Calculated properties

Compound; Symmetry; System; Method; Remark; Result; measured
intermetallic CoCu; R3̄m; under uniaxial strain of +1.5% in the [112̄0] direction; MEAM (force field); -; "energy relative to the unstrained structure 1.538 meV atom⁻¹; uniaxial normal stress (compression negative) 2.776 GPa"; -
3C-Ag; -; -; SCAN; -; "mean Fermi speed 14.64 10⁵ m/s; Voigt–Reuss–Hill shear modulus 31.46 GPa; aggregate Young's modulus Y (VRH) 86.18 GPa; elastic tensor component C11 132.5 GPa; elastic tensor component C12 99.05 GPa; elastic tensor component C44 48.00 GPa"; shear modulus 30.3 GPa (293 K, isotropic aggregate), Young's modulus 81 GPa (fcc, 293 K), C11 120 GPa (fcc, single crystal, 298 K), C12 93.7 GPa (single crystal, 298 K), C44 45.5 GPa (single crystal, 298 K)
intermetallic Rh₂Ni₇Cu₁₉; P4mm; -; GGA-PBE; -; magnetic moment 0.1 μ_B/atom; -
BaSrZr₂O₆ (barium strontium zirconium oxide); Amm2; under uniaxial strain of +0.5% in the [001] direction; GGA-PBEsol; -; "energy relative to the unstrained structure 0.175 meV atom⁻¹; uniaxial normal stress (compression negative) 0.973 GPa"; -
GeSi5; P3m1; at 4 GPa; PET-MAD-S 1.6 (machine-learned potential); without LO-TO splitting; highest optical phonon frequency at Γ 528 cm^-1; -
PtP₂ (platinum phosphide); Pa3̄; keeping the PtAs₂ lattice; LDA; -; theoretical Eg 0.4 eV; -
Al₂NP; P3m1; +2.4% (0001) biaxial strain; r²SCAN; without LO-TO splitting; highest optical phonon frequency at Γ 664 cm^-1; -
GeSb₂Se₄; I4̄m2; P = 1 GPa; GGA-PBE; -; volume 26 A^3/atom; -
Cs₂CuCr₃F₁₂ (cesium copper chromium fluoride); R3̄m; -; PBE+U; -; largest local magnetic moment (spin contribution) 3.020 μB; -
GeSSe; C2; C2 atomic arrangement; LDA; -; orientationally averaged effective hole mass (harmonic average) 0.511 m_0; -
InGaSe2; -; sheet; WC; -; min. optical phonon freq. at Γ (imag. as negative) 43.50 cm^-1; -
P; -; sheet; GGA-PBEsol; -; ionization energy 4.9 eV; -
cubic CdTe; F4̄3m; -; PBE0; -; theoretical Eg 2.3 eV; band gap 1.45 eV (cubic)
BiRuO₃ (bismuth ruthenium oxide); R3c; -3.6% (0001) biaxial strain, out-of-plane dimension fixed; GGA-PBE; -; "average nearest-neighbour interatomic distance 2.071 Å; shortest Ru nearest-neighbour distance 2.013 Å; d_max from Ru to its first coordination shell 2.021 Å"; -
Pb₃Zr₂O₇ (lead zirconium oxide); I4/mmm; -; r²SCAN; -; ΔEf -2.4 eV/atom; -
Ge₂Si₃; C2/m; -1.2% (001) biaxial strain; GGA-PBEsol; -; "d_max from Si to its first coordination shell 2.401 Å; strain perpendicular to the (001) plane 0.871 %"; -